DFT results

According to r2SCAN+rVV10, the reaction Sn-O + CH3OH → Sn-OCH3 + H-O of one molecule with one Sn-O bond in amorphous SnO2 (at one 1.93 Å bond picked for a low transition state, with the attacked Sn bonded to 5 O, and the leaving O to 2 Sn at an angle of 141° to the bond) (remark: this method missed its lab check on reaction energies; a learned potential made the glass; other bonds change too; the search is unsure in glasses with a metal; the attacked bond doesn't fully break) has a ΔrE relative to the infinitely separated molecule and glass, negative if exoergic of 0.61 eV.
At the RPBE//rev-vdW-DF2 level, the reaction Al(CH3)(Cp)* → Al(CH3)* + (Cp)* on Al/Cu-terminated η2-CuAl(001) (axes b < c < a) (remark: this method puts whole depositions too far uphill) shows a ΔE of reaction with adsorbates at infinite separation of -0.58 eV.